Simulation summary

Al2Sc5LaO12 (Cm) by r2SCAN -> mean bond length between the Sc site and its 7 nearest neighbours 2.239 Å
ScLuLa2O6 (Pm) by PBEsol -> mean bond length between the Sc site and its 7 nearest neighbours 2.394 Å